* SnCr6Si (space group No. 143): HSE (remark: doubtful: it includes the strain energy of another functional's geometry) energy relative to the Pm-3 ordering -17.41 meV per atom
* RaRbF6 (space group No. 147): r2SCAN+SOC energy relative to the Pm-3 ordering -118.5 meV per atom
* SnPtHf6 (space group No. 147): r2SCAN-L (remark: doubtful: it includes the strain energy of another functional's geometry) energy relative to the Pm-3 ordering -29.39 meV per atom